Computed values

compound & symmetry & method & modulus of rigidity (Hill average) [GPa] & E_Hill [GPa] & C11 [GPa] & C12 [GPa] & C13 [GPa] & C33 [GPa] \\
\hline
potassium sodium telluride (KNaTe) & P4/nmm & PET-OMAD-S (machine-learned potential) & 9.10 & 23.04 & 29.38 & 5.54 & 12.87 & 27.18 \\